{"formula": "In-Ga-Zn oxide (amorphous, 1:1:4 metal atomic ratio)", "case": "Zn atom (bonded to 4 O; 2.60 Å from the defect) at an O vacancy holding two H (charge 0; as two H on metals; the missing O was bonded to 1 In, 1 Ga and 2 Zn; nearest metals Ga at 1.8 Å, Zn at 2.1 Å, In at 2.4 Å, Zn at 2.6 Å and Ga at 3.3 Å)", "xc": "DFT (r2SCAN)", "remark": "not checked against measurements; a learned potential made the glass; with the core hole its sign may differ", "Zn 1s XPS binding energy shift (initial-state approximation) referenced to the mean of all Zn sites in the defect-free film [eV]": -0.16, "initial-state ΔBE(Zn 1s) vs. the same atom without the defect [eV]": -0.07}
{"formula": "amorphous In-Zn mixed oxide with a molar In-to-Zn ratio of 1:5", "case": "Zn atom (bonded to 4 O; 3.53 Å from the defect) at an O vacancy holding two H (charge 0; as two H on metals; the missing O was bonded to 2 In and 2 Zn; nearest metals Zn at 1.9 Å, In at 2.2 Å, In at 2.5 Å, Zn at 2.7 Å and Zn at 3.6 Å)", "xc": "DFT (r2SCAN)", "remark": "not checked against measurements; a learned potential made the glass; with the core hole its sign may differ", "Zn 1s XPS binding energy shift (initial-state approximation) referenced to the mean of all Zn sites in the defect-free film [eV]": -0.08, "initial-state ΔBE(Zn 1s) vs. the same atom without the defect [eV]": 0.07}